La2YScO6 [P2_1/c] by PBEsol => average nearest-neighbor distance around Sc (CN = 6) 2.116 Å, average nearest-neighbor distance around Y (CN = 6) 2.235 Å
Sc6AsS5 [C2/m] by r2SCAN => average nearest-neighbor distance around Sc (CN = 6) 2.628 Å
LuScCl4Br2 [C2] by r2SCAN+D3(BJ) => average nearest-neighbor distance around Sc (CN = 6) 2.549 Å, average nearest-neighbor distance around Lu (CN = 6) 2.635 Å
ScAl3Se4Te2 [C2] by PBEsol => average nearest-neighbor distance around Sc (CN = 6) 2.733 Å, average nearest-neighbor distance around Al (CN = 6) 2.640 Å
Mg3Sc2SiO8 [Cm] by HSE06 => average nearest-neighbor distance around Sc (CN = 6) 2.144 Å
ScTiAs2 [C2/m] by r2SCAN => average nearest-neighbor distance around Sc (CN = 6) 2.687 Å, average nearest-neighbor distance around Ti (CN = 6) 2.651 Å
Y3ScGa2Se6 [Cm] by r2SCAN => average nearest-neighbor distance around Sc (CN = 6) 2.780 Å, average nearest-neighbor distance around Ga (CN = 6) 2.936 Å